Au4Cu4Sn [I4/m], (001) facet, 6.5 Å slab / vdW-DF2 (remark: doubtful) / average DOS within approximately ±0.2 eV of the Fermi level: 0.436 states/eV per atom
ScHfAg [Pnma], (001) facet, 6.0 Å slab / rMS-RPBEl / average DOS within approximately ±0.2 eV of the Fermi level: 1.932 states/eV per atom
lanthanum cobaltite (LaCoO3) [Pnma], (100) facet, 5.3 Å slab / hybrid DFT (HSE06) / ionization potential (IP): 6.22 eV
ordered Cs0.5Na0.5Li2Bi [P3m1] / PET-MAD-S 1.6+D3(BJ) (machine-learned potential) / volume per atom: 30.4 Å³/atom